Calculated properties

[RPBE] Cd2PbAs4(001) (space group Pnma) (remark: on (001), C next to Cd, O to As): barrier to splitting gaseous CO2 in RPBE = 2.212 eV, transition-state energy for splitting CO2 in RPBE = 2.21 eV
[RPBE] ZrZn2Ge2 (space group Cmcm), (151) surface (remark: on (151), C next to Zn, O to Zr): barrier to splitting gaseous CO2 in RPBE = 0.63 eV, energy of CO2's fragments side by side in RPBE = 0.38 eV, transition-state energy for splitting CO2 in RPBE = 0.63 eV
[RPBE] ordered In0.75Ga0.25Sb(110) (space group P-43m) (remark: on (110), next to In): barrier to splitting gaseous CO2 in RPBE = 1.47 eV, transition-state energy for splitting CO2 in RPBE = 1.47 eV
[RPBE] Ba3Ge5(111) (space group Cmcm) (remark: on (111), with the saddle 0.23 eV below the gas): barrier to splitting gaseous CO2 in RPBE = 0.00 eV